Computed values

CoNi2InSb in P-6m2, -1.5% uniaxial strain along [1-100]; r2SCAN; mean transverse strain: 0.546 %
Ta2Cr in I4/mmm, [110] axis strained uniaxially by +1%; r2SCAN; mean transverse strain: -0.442 %
NbCrMo2C2N2 in P-3m1, [11-20] axis strained uniaxially by -1.5%; r2SCAN; mean transverse strain: 0.366 %
Ca2H3Br in P-3m1, +1.6% uniaxial strain along [0001]; HSE06; mean transverse strain: -0.209 %
SnGe3Se2Te2 in R3m, -2.25% uniaxial strain along [1-100]; r2SCAN+rVV10; mean transverse strain: 0.873 %
Fe3Sn2 in R-3m, [0001] axis strained uniaxially by +1%; PBEsol; mean transverse strain: -0.167 %
CuFeS2 in I-4, +1.5% uniaxial strain along [001]; PBEsol; mean transverse strain: -0.574 %
Zr3Au2In in P4/mmm, [001] axis strained uniaxially by +1%; r2SCAN; mean transverse strain: -0.462 %
Pt3In2 in P63/mmc, -2% uniaxial strain along [1-100]; r2SCAN; mean transverse strain: 0.664 %
FeCoPt5 in R3m, [0001] axis strained uniaxially by +1.5%; PBEsol; mean transverse strain: -0.376 %
Hf3CoNi2Si3 in P3m1, [0001] axis strained uniaxially by +4.5%; r2SCAN; mean transverse strain: -1.459 %
CdHg3S2Te2 in R3m, -1% uniaxial strain along [1-100]; r2SCAN; mean transverse strain: 0.372 %